DFT results

compound	case	method	remark	result
HfSiO₄-on-silicon system with (001) substrate orientation	O vacancy (charge 0; 0.4 Å into the amorphous HfSiO4 from the interface; nearest its centre are Si at 1.3 Å, Hf at 1.6 Å and O at 2.1 Å) in a stack	PBEsol on HSE06 geometries	atoms' shifts narrowly missed their lab check; one small model of the interface	defect-induced initial-state Si 2p CLS of a single atom at 3.0 Å from the centre of the defect 0.07 eV; defect-induced initial-state Si 2p CLS of a single atom at 3.1 Å from the centre of the defect 0.05 eV; defect-induced initial-state O 1s CLS of a single atom at 3.3 Å from the centre of the defect 0.14 eV; defect-induced initial-state Si 2p CLS of a single atom at 3.4 Å from the centre of the defect -0.28 eV; defect-induced initial-state O 1s binding-energy shift averaged over 2 atoms 3.9 Å from the defect center (lower-valued of 2 site types at that distance) 0.00 eV; initial-state O 1s core-level shift (CLS) in binding energy due to the defect for a single atom at 3.9 Å from its centre (higher in value of 2 inequivalent sites there) 0.04 eV
SiO2 on Si(001)	Si dangling bond (backed by three Si, a model of the Pb1 centre) with added S (charge 0; spin moment 1 μB; 0.3 Å into the Si from the interface; nearest its centre are Si at 1.0 Å, S at 1.0 Å and Si at 2.2 Å) in a stack	PBEsol on HSE06 geometries	atoms' shifts narrowly missed their lab check; one small model of the interface	defect-induced initial-state Si 2p CLS of a single atom at 3.5 Å from the centre of the defect -0.01 eV; defect-induced initial-state O 1s CLS of a single atom at 3.7 Å from the centre of the defect 0.08 eV; initial-state O 1s BE shift due to the defect for the atom with the lower of 2 distinct values 3.8 Å from its center -0.12 eV; initial-state O 1s core-level shift (CLS) in binding energy due to the defect for a single atom at 3.8 Å from its centre (higher in value of 2 inequivalent sites there) 0.03 eV; defect-induced initial-state O 1s binding-energy shift averaged over 2 atoms 3.9 Å from the defect center (lower-valued of 2 site types at that distance) -0.03 eV; initial-state O 1s core-level shift (CLS) in binding energy due to the defect for a single atom at 3.9 Å from its centre (higher in value of 2 inequivalent sites there) 0.06 eV
Hf₀.₅Zr₀.₅O₂/SiO₂/(001) Si heterostructure	interstitial H (charge -1; 2.2 Å into the amorphous SiO2 from the SiO2/Hf0.5Zr0.5O2 interface nearest the channel's lower face; nearest its centre are H at 0.0 Å, Si at 1.4 Å and O at 2.4 Å) in a stack	PBEsol on HSE06 geometries	atoms' shifts narrowly missed their lab check; one small model of the interface	defect-induced initial-state Si 2p CLS of a single atom at 1.4 Å from the centre of the defect -1.00 eV; initial-state O 1s BE shift due to the defect for the atom with the lower of 2 distinct values 2.4 Å from its center -1.35 eV; initial-state O 1s core-level shift (CLS) in binding energy due to the defect for a single atom at 2.4 Å from its centre (higher in value of 2 inequivalent sites there) -0.81 eV; initial-state O 1s BE shift due to the defect for the atom with the lower of 2 distinct values 2.5 Å from its center -0.33 eV; initial-state O 1s core-level shift (CLS) in binding energy due to the defect for a single atom at 2.5 Å from its centre (higher in value of 2 inequivalent sites there) -0.26 eV; initial-state O 1s BE shift due to the defect for the atom with the lower of 2 distinct values 2.7 Å from its center -0.52 eV
Si₄O₅N₂-on-silicon system with (001) substrate orientation	Si dangling bond (backed by two N and one O) with added O (charge -1; 2.7 Å into the amorphous Si4O5N2 from the interface; nearest its centre are O at 0.8 Å, Si at 0.8 Å and N at 2.1 Å) in a stack	PBEsol on HSE06 geometries	atoms' shifts narrowly missed their lab check; one small model of the interface	defect-induced initial-state Si 2p CLS of a single atom at 0.8 Å from the centre of the defect -0.51 eV; initial-state N 1s BE shift due to the defect for the atom with the lower of 2 distinct values 2.1 Å from its center -0.66 eV; initial-state N 1s core-level shift (CLS) in binding energy due to the defect for a single atom at 2.1 Å from its centre (higher in value of 2 inequivalent sites there) -0.42 eV; defect-induced initial-state O 1s CLS of a single atom at 2.1 Å from the centre of the defect -0.26 eV; defect-induced initial-state Si 2p CLS of a single atom at 2.3 Å from the centre of the defect -0.73 eV; defect-induced initial-state O 1s CLS of a single atom at 2.6 Å from the centre of the defect -1.08 eV